Simulation summary

the TaIrTe4 bilayer was studied in r2SCAN+rVV10 (remark: this method failed a lab check: work of separation), where its work of separation equals 0.355 J/m^2.
a film of TiN(001) on LaAlO3(10−10) (rhombohedral perovskite type) was studied in r2SCAN+rVV10 (remark: this method failed a lab check: a work of adhesion's change between two substrates), where its work of separation equals 1.01 J/m^2, its work of adhesion (limited to the metal's work of cohesion) equals 1.01 J/m^2 and its Young contact angle θ_Y equals 116 deg.
hexagonal GaN(10-10) grown on Na2PtO2(011) was studied in r2SCAN+rVV10, where its work of separation equals 1.68 J/m^2, its closest atomic contact across the interface equals 2.10 angstrom and its interface dipole equals 3.86 eV.
Pm-3m YZn(100) on Fd-3m ZrMo2(100) was studied in r2SCAN+rVV10, where its work of separation equals 3.87 J/m^2, its closest atomic contact across the interface equals 2.54 angstrom and its work function difference (film minus the substrate) equals 0.657 eV.